Simulation summary

| formula | system | functional | remark | result |
|---|---|---|---|---|
| interstitial H near the interface of Al2O3 on Al0.25Ga0.75N(0001) | 1.4 Å into the amorphous Al2O3 from interface 1, the Ga face, (0001), of Al0.25Ga0.75N against Al2O3, bonded to 1 H at charge +1, bonded to 1 Al + 1 Ga at charge -1 | HSE06 | one site in one model; its depth differs with its charge | total spin magnetization in charge state -1 0.00 Bohr magnetons; distance from the H atom to its nearest bonded neighbor, Ga, in the -1 charge state 1.655 Å; IAO partial charge on H (charge state -1) -0.26 e |
| C dangling bond with threefold Si back-bonding near the nitrided SiO<sub>2</sub>/4H-SiC interfaces on the polar c-plane faces | 1.0 Å into the 4H-SiC from interface 2, the C face, (000-1), of 4H-SiC against nitrided SiO2 | HSE06 | one site in one model | total spin magnetization in charge state +1 0.00 Bohr magnetons; distance from the C atom to its nearest bonded neighbor, Si, in the +1 charge state 1.875 Å; IAO partial charge on C (charge state +1) -0.56 e |
| Sc on Mo's site in free-standing monolayer 2H-MoS2 | - | HSE06 | may be a broken-symmetry spin state; such sites, shapes and spins missed their lab check | spin magnetic moment per supercell, charge state 0 1 Bohr magnetons; spin magnetic moment per supercell, charge state -1 0.0 Bohr magnetons |
| an O vacancy with added H and F near the interface of amorphous SiO2 on amorphous InGaZnO4 | 1.3 Å into the amorphous InGaZnO4 from interface 1 | HSE06 | one site in one model | total spin magnetization in charge state +2 0.00 Bohr magnetons |
| Si monovacancy near the SiO<sub>2</sub>/Si(001) interface (model 3) | 3.3 Å into the Si from interface 2, at a site bonded to 4 Si | HSE06 | one site in one model | total spin magnetization in charge state -1 1 Bohr magnetons; d(Si–Si), shortest across the vacancy in the -1 charge state 2.53 Å; largest Hirshfeld atomic magnetic moment, on Si, in charge state -1 0.24 Bohr magnetons |
| near-interface hydrogen interstitial in HfO<sub>2</sub>/SiO<sub>2</sub>/strained Si<sub>0.5</sub>Ge<sub>0.5</sub>(001) (lattice-matched in plane to Si) | 3.0 Å into the amorphous SiO2 from interface 2, the first interface of SiO2 with HfO2, bonded to 1 O at charge +1, bonded to 1 Si at charge -1 | HSE06 | one site in one model | total spin magnetization in charge state -1 0.00 Bohr magnetons; distance from the H atom to its nearest bonded neighbor, Si, in the -1 charge state 1.465 Å; IAO partial charge on H (charge state -1) -0.18 e |
| missing O atom with S added, near the boundary of amorphous Al<sub>2</sub>O<sub>3</sub> on amorphous InGaZnO<sub>4</sub> | 0.2 Å into the amorphous InGaZnO4 from interface 1 | HSE06 | one site in one model | total spin magnetization in charge state +2 0.00 Bohr magnetons; distance from the S atom to its nearest bonded neighbor, O, in the +2 charge state 1.617 Å; IAO partial charge on S (charge state +2) 0.17 e |
| regular Si-Si bond site in the near-interface region of SiO<sub>2</sub> on (001)-oriented Si<sub>0.5</sub>Ge<sub>0.5</sub> pseudomorphically strained to Si | 1.6 Å into the Si0.5Ge0.5 from interface 1, at a site bonded to 1 Ge + 1 O + 2 Si | HSE06 | one site in one model | total spin magnetization in charge state 0 0.00 Bohr magnetons; d(Si–Si), shortest across the vacancy in the 0 charge state 2.33 Å |
| O vacancy with 2 N in place of 2 O beside it near the interface of amorphous Al<sub>2</sub>O<sub>3</sub> on amorphous InGaZn<sub>4</sub>O<sub>7</sub> | 0.2 Å into the amorphous Al2O3 from interface 1 | HSE06 | one site in one model | total spin magnetization in charge state -2 0.00 Bohr magnetons |
| interstitial hydrogen near the interface between amorphous HfO<sub>2</sub> and the underlying amorphous SiO<sub>2</sub> | 3.8 Å into the amorphous HfO2 from interface 1, bonded to 1 O at charge +1, bonded to 3 Hf at charge -1 | HSE06 | one site in one model | total spin magnetization in charge state 0 1 Bohr magnetons; IAO partial charge on H (charge state 0) 0.02 e; largest Hirshfeld atomic magnetic moment, on H, in charge state 0 0.61 Bohr magnetons |
| substitutional vanadium (V_W) in free-standing ML 2H-WSe<sub>2</sub> at 4% tensile biaxial strain | - | HSE06 | may be a broken-symmetry spin state; such sites, shapes and spins missed their lab check | spin magnetic moment per supercell, charge state -1 0.0 Bohr magnetons |
| Sn_S in free-standing monolayer 1T-HfS<sub>2</sub> | - | HSE06 | a carrier spreads over the cell; such sites, shapes and spins missed their lab check | spin magnetic moment per supercell, charge state +1 1 Bohr magnetons; shortest Sn–S bond length, charge state +1 2.70 Å; Bader charge of the Sn atom in charge state +1 0.43 e |
| Ge dangling bond (backed by two Si and one Ge) with added H near the interface of SiO2 on relaxed Si0.75Ge0.25(001) | 1.4 Å into the Si0.75Ge0.25 from interface 1 | HSE06 | one site in one model | total spin magnetization in charge state 0 0.00 Bohr magnetons |
| complex of one oxygen vacancy and 2 additional hydrogen atoms near the boundary between an amorphous Al<sub>2</sub>O<sub>3</sub> film and bixbyite-phase In<sub>2</sub>O<sub>3</sub>(001) | 7.3 Å into the bixbyite In2O3 from interface 1 | HSE06 | one site in one model | total spin magnetization in charge state +2 0.00 Bohr magnetons |
| Ga on As's site near the interface of pseudomorphic Al0.25Ga0.75As on GaAs(001) | 4.9 Å into the Al0.25Ga0.75As from interface 1, at a site bonded to 1 Al + 3 Ga | HSE06 | one site in one model | total spin magnetization in charge state -1 1 Bohr magnetons; shortest bond length of the Ga atom, to Ga, charge state -1 2.385 Å; IAO partial charge on Ga (charge state -1) -0.35 e; largest Hirshfeld atomic magnetic moment, on Ga, in charge state -1 0.22 Bohr magnetons |
| Mo_W–V_S complex in free-standing monolayer 2H-WS<sub>2</sub> | - | HSE06 | such sites, shapes and spins missed their lab check | spin magnetic moment per supercell, charge state 0 0.0 Bohr magnetons; shortest Mo–S bond length, charge state 0 2.38 Å; Bader charge of the Mo atom in charge state 0 1.12 e; spin magnetic moment per supercell, charge state -1 1 Bohr magnetons; shortest Mo–S bond length, charge state -1 2.38 Å; Bader charge of the Mo atom in charge state -1 1.12 e |
| an adatom of Cl on free-standing monolayer h-BN | - | HSE06 | such sites, shapes and spins missed their lab check | spin magnetic moment per supercell, charge state -1 0.0 Bohr magnetons; shortest Cl–B bond length, charge state -1 2.07 Å; Bader charge of the Cl atom in charge state -1 -0.76 e |